* the reaction Ni(CH2CHCH2)(Cp)* → Ni(cyclo[CCHCHCHCH])(CH2CHCH2)* + H* on Ni-terminated δ-Ni2Si(100) (axes b < a < c) precovered with 7.6 H per nm², 1.05 nm² cell: RPBE//rev-vdW-DF2 (remark: the layer rearranges into a higher form than its reference, and a lower one may exist; DFT didn't follow the whole path) energy of the transition state relative to the gas-phase reactant 1.56 eV
* reaction Ir(CH2CHCHCH2)(Cp)* → Ir(CH2CHCHCH2)* + (Cp)* on Ir(111) precovered with 1.9 (Cp) per nm², slab cell with a surface area of 1.61 nm²: RPBE//rev-vdW-DF2 (remark: the layer has a lower arrangement that the search missed; any barrier to entering the layer is left out; DFT didn't follow the whole path) energy of the transition state relative to the gas-phase reactant 2.19 eV
* reaction Ru(Me-amd)2(CO)2* → Ru(CH3NC(CH3)NCH2)(Me-amd)(CO)2* + H* on Ru(10-15) precovered with 5.9 Si per nm², 1.69 nm² cell, Me-amd: N,N'-dimethylacetamidinate: r2SCAN+rVV10//rev-vdW-DF2 (remark: the same calculation in rev-vdW-DF2 missed its lab check on clean surfaces' barriers) energy of the transition state relative to the gas-phase reactant -2.24 eV
* elementary step Co(CH$_2$CHCH$_2$)(CO)$_3$* → Co(CO)$_3$* + CH$_2$CHCH$_2$* on CoSi(100) (Co/Si termination) precovered with 2.6 N(CH$_3$)$_2$ per nm², slab cell with a surface area of 1.56 nm²: r2SCAN+rVV10//rev-vdW-DF2 (remark: the same calculation in rev-vdW-DF2 missed its lab check on clean surfaces' barriers; the path may rise further; only an estimate, as no saddle converged; the slab's lower magnetic state isn't used; further bonds break past the saddle) energy of the transition state relative to the gas-phase reactant -1.30 eV
* *HCHO → *CH$_2$ + *O on PF$_3$*-precovered Mo(110), 3.6 PF$_3$* nm⁻², slab cell with a surface area of 1.12 nm²: r2SCAN+rVV10//rev-vdW-DF2 (remark: the same calculation in rev-vdW-DF2 missed its lab check on clean surfaces' barriers; any barrier to entering the layer is left out) energy of the transition state relative to the gas-phase reactant -2.17 eV
* reaction Rh(MeCp)(chd)* → Rh(chd)* + (MeCp)* on Rh(111) precovered with 7.6 O per nm², 1.57 nm² cell, chd: 1,3-cyclohexadiene: optB88-vdW//rev-vdW-DF2 (remark: the same calculation in rev-vdW-DF2 missed its lab check on clean surfaces' barriers; the layer has a lower arrangement that the search missed; the search may have missed a lower arrangement of the layer; any barrier to entering the layer is left out) energy of the transition state relative to the gas-phase reactant -0.46 eV
* the reaction SiCl2* → SiCl* + Cl* on Si-terminated CoSi2(111) precovered with 10.8 O per nm², 1.12 nm² cell: RPBE//rev-vdW-DF2 (remark: the layer has a lower arrangement that the search missed; the surface itself rearranges; the layer rearranges into a lower form than its reference; may include a further rebuilding of the surface; only an estimate, as no saddle converged) energy of the transition state relative to the gas-phase reactant -0.33 eV, energy of the transition state less that on the clean surface, both relative to the gas 0.50 eV
* splitting of Ti(CH$_3$)Cl$_3$* into TiCl$_3$* and CH$_3$* on the aluminum-terminated (110) face of Al$_3$Ti already carrying 10.7 adsorbed carbon atoms per square nanometer, slab cell with a surface area of 1.4 nm²: rev-vdW-DF2 (remark: this method missed its lab check on clean surfaces' barriers; the layer has a lower arrangement that the search missed; the surface itself rearranges; counts from the reactant's rearranged layer; the top may be too high, as its layer is in a higher form than the reactant's; may include a further rebuilding of the surface; any barrier to entering the layer is left out) energy of the transition state relative to the gas-phase reactant -3.35 eV
* decomposition of WOCl$_4$* to WOCl$_3$* + Cl* over silicon-terminated tetragonal WSi$_2$(112) with preadsorbed tungsten (18.5 atoms/nm²), slab cell with a surface area of 1.24 nm²: RPBE//rev-vdW-DF2 (remark: the layer is metastable; further bonds break past the saddle; the top lies below the separated reactants or products) energy of the transition state relative to the gas-phase reactant -5.44 eV
* reaction Cu(P(CH3)3)(acac)* → Cu(P(CH3)3)* + acac* on Al-terminated θ-CuAl2(001) precovered with 5.5 CH3 per nm², 1.83 nm² cell, acac: acetylacetonate: r2SCAN+rVV10//rev-vdW-DF2 (remark: the same calculation in rev-vdW-DF2 missed its lab check on clean surfaces' barriers; the surface itself rearranges; the layer rearranges into a higher form than its reference, and a lower one may exist; only an estimate, as no saddle converged) energy of the transition state relative to the gas-phase reactant -3.08 eV
* the reaction Ti(CH3)Cl3* → TiCl3* + CH3* on Al-terminated γ-TiAl(110) precovered with 3.7 CH3CH(CH2)CH3 per nm², 1.37 nm² cell: rev-vdW-DF2 (remark: this method missed its lab check on clean surfaces' barriers; the saddle has no imaginary mode on a rigid slab; the layer rearranges into a higher form than its reference, and a lower one may exist; may include a further rebuilding of the surface; any barrier to entering the layer is left out) energy of the transition state relative to the gas-phase reactant 0.24 eV
* reaction Si$_2$H$_6$* → 2 SiH$_3$* on Si-terminated Mo$_3$Si(110) precovered with 7.4 Br per nm², slab cell with a surface area of 1.35 nm²: RPBE//rev-vdW-DF2 (remark: the saddle has no imaginary mode on a rigid slab; the layer rearranges into a higher form than its reference, and a lower one may exist; the saddle is mainly another motion than the bond's breaking) energy of the transition state relative to the gas-phase reactant 4.76 eV